First-principles data

Formula  Space group  Method  Remark  Result
trigonal Ga2B6N5P3  No. 156  HLE17  -  orientationally averaged effective hole mass (harmonic average) 0.427 m_0
tetragonal MgSc2Ga  No. 123  PET-OMat-S (machine-learned potential)  doubtful: it relaxed to a cell whose proportions differ from the given one's by over 8%  formation energy -0.33 eV per atom
cubic AuSnBi  No. 216  DFT-LDA  doubtful  average DOS within approximately ±0.2 eV of the Fermi level 0.366 states/eV per atom
Y2VAsO8  I-4m2  DD-RSH-CAM  -  calculated bandgap energy 6.97 eV